| Formula | Symmetry | Functional | Result |
|---|---|---|---|
| tetragonal Hf3RuPd2 | No. 123 | r²SCAN | closest Hf–Ru contact distance 2.80 Å; closest Hf–Pd contact distance 2.81 Å |
| cubic Nb3Co2Si | No. 227 | r²SCAN | closest Co–Si contact distance 2.40 Å; closest Nb–Co contact distance 2.69 Å |
| orthorhombic C4H14GaN | No. 62 | r²SCAN+rVV10 | closest N–H contact distance 1.02 Å; closest H–C contact distance 1.09 Å; closest N–C contact distance 1.50 Å; closest H–Ga contact distance 1.57 Å |
| tetragonal MgCdIn2Cl6 | No. 99 | r²SCAN+rVV10 | closest Mg–Cl contact distance 2.46 Å; closest Cd–Cl contact distance 2.50 Å; closest In–Cl contact distance 3.27 Å |
| rhombohedral LiBiSe2 | No. 166 | r²SCAN | closest Li–Se contact distance 2.85 Å; closest Bi–Se contact distance 2.95 Å |
| triclinic Ba2Al3O6F | No. 2 | r²SCAN | closest Al–O contact distance 1.75 Å; closest Ba–F contact distance 2.53 Å; closest Ba–O contact distance 2.67 Å |
| triclinic C13H12N2O4S2 | No. 2 | r²SCAN+rVV10 | closest C–H contact distance 1.08 Å; closest C–O contact distance 1.21 Å; closest C–N contact distance 1.28 Å; closest O–N contact distance 1.36 Å; NN C–C separation 1.39 Å; closest C–S contact distance 1.73 Å |
| orthorhombic Au8Zn3Ga2 | No. 65 | r²SCAN | closest Au–Ga contact distance 2.60 Å; closest Au–Zn contact distance 2.64 Å |
| tetragonal CaLaAlO4 | No. 107 | r²SCAN | closest Al–O contact distance 1.86 Å; closest Ca–O contact distance 2.34 Å; closest La–O contact distance 2.37 Å |
| tetragonal RhPd2Zn5 | No. 139 | r²SCAN | closest Pd–Zn contact distance 2.61 Å; closest Rh–Zn contact distance 2.69 Å; NN Zn–Zn separation 2.69 Å |
| orthorhombic Cs2HgTaBr6 | No. 59 | r²SCAN+rVV10 | closest Ta–Br contact distance 2.55 Å; closest Hg–Br contact distance 3.42 Å; closest Cs–Br contact distance 3.63 Å |
| tetragonal Cs4KI5 | No. 139 | r²SCAN+rVV10 | closest K–I contact distance 3.57 Å; closest Cs–I contact distance 3.73 Å |